Within r2SCAN ΔSCF on r2SCAN+rVV10 geometries, a Cl atom (bonded to In of the surface) of reacted HCl (split into Cl (on In) and H (on O)) on bixbyite-phase In2O3 (111) surface after fluorination (3.4 × 10¹⁴ bridging F atoms/cm²) (coverage = 0.56/nm2) (remark: not checked against measurements; other products may be lower) is found to have a Cl 2p3/2 core-electron binding energy shift (ΔCEBE) relative to Cl bound to H in an isolated HCl molecule of -3.47 eV, a ΔBE_initial(Cl 2p3/2) vs. Cl bonded to H in HCl(g) of -0.45 eV and a final-state term of ΔBE(Cl 2p3/2) vs. gas-phase HCl (reference Cl bonded to H) of -3.02 eV.

A Cl atom (bonded to W; one of 2 alike) of intact adsorbed WOCl4 on Ru(0001), with a quarter layer of O in hcp hollows (2×2) (coverage 0.99 per nm²) was studied in RPBE ΔSCF on r2SCAN+rVV10 geometries (remark: not checked against measurements; at best metastable, as a reacted form is lower), where its Cl 2p3/2 binding energy shift relative to Cl bonded to W in gas-phase WOCl4 (work function of the adsorbate-free surface added) equals -2.83 eV.

Within r2SCAN ΔSCF on r2SCAN+rVV10 geometries, a Cl atom (bonded to Al; one of 2 alike) of intact adsorbed AlCl3 on fluorinated monoclinic HfO2(-111) with a surface F density of 18.3 × 10¹⁴ cm⁻² (coverage = 0.76/nm2) (remark: not checked against measurements; the surface is metastable, as it has a lower form; a bond of the surface opens) is found to have a Cl 2p3/2 core-electron binding energy shift (ΔCEBE) relative to Cl bound to Al in an isolated AlCl3 molecule of -0.71 eV, a ΔBE_initial(Cl 2p3/2) vs. Cl bonded to Al in AlCl3(g) of 0.06 eV and a final-state term of ΔBE(Cl 2p3/2) vs. gas-phase AlCl3 (reference Cl bonded to Al) of -0.77 eV.

Within PBEsol ΔSCF on r2SCAN+rVV10 geometries, a Cl atom (bonded to 3 F, and to O of the surface) of intact adsorbed ClF3 on bare, unpassivated (101) surface of the anatase polymorph of TiO2 (coverage = 0.86/nm2) (remark: not checked against measurements; at best metastable, as a reacted form is lower; less sure, as electrons probably drifted into a level that the hole pulls down) is found to have a Cl 2p3/2 binding energy shift relative to Cl bonded to 3 F in gas-phase ClF3 of -3.34 eV.

Within HSE06 ΔSCF on r2SCAN+rVV10 geometries, a Cl atom (in ClH2Si; bonded to Si) of reacted SiH2Cl2 (split into ClH2Si (on O) and Cl (on Al)) on clean amorphous Al2O3 surface (coverage = 0.90/nm2) (remark: not checked against measurements; one small patch, and a learned potential made the glass; other products may be lower) is found to have a Cl 2p3/2 core-electron binding energy shift (ΔCEBE) relative to Cl bound to Si in an isolated SiH2Cl2 molecule of -0.49 eV.

A Cl atom (in Cl3Hf; bonded to Hf; Cl-Hf 2.30 Å) of the adsorbed product of the step S-H* + HfCl4 → S-HfCl3* + HCl on Ge(100)-(2×1) slab with one SH at the same end of every dimer in a row and one H at the opposite end (coverage = 0.78/nm2) was studied in PBEsol ΔSCF on r2SCAN+rVV10 geometries (remark: not checked against measurements; the product may have lower forms), where its Cl 2p3/2 core-electron binding energy shift (ΔCEBE) relative to Cl bound to Hf in an isolated HfCl4 molecule equals -1.81 eV.

A Cl atom (bonded to Al; accepting 2 H bonds from N) of intact adsorbed AlMe2Cl on AlN(10-10), with one NH2 on each top Al and one H on each top N (coverage 1.08 per nm²) was studied in HSE06 ΔSCF on r2SCAN+rVV10 geometries (remark: not checked against measurements), where its Cl 2p3/2 core-electron binding-energy shift relative to molecular dimethylaluminium chloride in the gas phase, Cl bound to Al equals -2.39 eV.

Within PBEsol ΔSCF on r2SCAN+rVV10 geometries, a Cl atom (bonded to Al; accepting an H bond from O) of intact adsorbed AlMe2Cl on α-quartz SiO2(10-10) with 7.6 vicinal silanols per nm² (coverage 0.76 per nm²) (remark: not checked against measurements) is found to have a Cl 2p3/2 core-electron binding-energy shift relative to molecular dimethylaluminium chloride in the gas phase, Cl bound to Al of -0.96 eV.